DFT results

HSE06 at r2SCAN's lattice predicts that C on the O site complexed with P on the Si site in α-quartz silicon dioxide (charge +1, C1 symmetry, atom: the defect's C, with 1 P and 1 Si as neighbours) has a single-atom (Einstein) wavenumber (stiffest axis, with all other atoms held) of 1037 cm-1.
r2SCAN predicts that an O-site vacancy complexed with H in an interstitial position in m-hafnium dioxide (charge -2, at a 4-fold site of O, C1 symmetry, local vibrational mode: the 3rd highest of 3) (remark: may lie within the host's longitudinal optical band) has a share of the mode's kinetic energy (on the defect's H) of 0.74, a share of the mode's kinetic energy (on an O 2.23 Å from the defect's H) of 0.15 and a share of the mode's kinetic energy (on an O 2.39 Å from the defect's H) of 0.04.
harmonic transition-state theory on rev-vdW-DF2 predicts that the reaction Ru(Me-amd)(CO)2* → Ru(Me-amd)(CO)* + CO* on Ru(10-15) (Me-amd: N,N'-dimethylacetamidinate) (remark: this method missed its lab check on barriers) has a log10 of the forward rate constant in s⁻¹ (200 °C) of 12.0, a log10 of the forward rate constant in s⁻¹ (300 °C) of 12.2, a log10 of the forward rate constant in s⁻¹ (400 °C) of 12.3 and a log10 of the backward rate constant in s⁻¹ (300 °C, per site at unit coverages) of 10.9.
r2SCAN+rVV10 gives the reaction Zn-O + H2O → Zn-OH + H-O of one molecule with one Zn-O bond in glassy InGaZnO4 (at one 1.89 Å bond picked as typical, with the attacked Zn bonded to 4 O, and the leaving O to 2 Ga and 1 Zn at angles of 114° and 128° to the bond, before the molecule comes) (remark: a learned potential made the glass) a Bader charge of the attacked Zn of 1.29 e and a Bader charge of the leaving O of -1.29 e.
rev-vdW-DF2 gives Al(CH3)3* + MoCl5* → Al(CH3)3Cl* + MoCl4* on Mo(321) (remark: this method puts whole depositions too far uphill) a reaction energy (each species adsorbed separately) of 0.16 eV.